Simulation summary

1. substrate-free HfO2 film with a thickness of 6 cation layers, cut parallel to the (001) plane of the polar Pca21 crystal, polar axis c, 1×2 cell, with 2 × (OH⁻ added on the positive face and H⁺ added on the negative face), doped with 1 Al for Hf and 1 F for O per 52 Å² cell, dopants in the outermost cation layer at the polarization's negative face: PBEsol on r2SCAN+rVV10 geometries (remark: the same calculation in r2SCAN+rVV10 missed its lab check) segregation energy from the film's middle (negative if favorable) -1.564 eV per Al
2. substrate-free ZrO2 film with a thickness of 6 cation layers, cut parallel to the (001) plane of the polar Pca21 crystal, polar axis c, 1×2 cell, with 2 × (OH⁻ added on the positive face and H⁺ added on the negative face), doped with 1 Al for Zr and 1 interstitial H per 53 Å² cell, dopants in the outermost cation layer at the polarization's negative face: LDA on r2SCAN+rVV10 geometries (remark: the same calculation in r2SCAN+rVV10 missed its lab check) segregation energy from the film's middle (negative if favorable) -1.337 eV per Al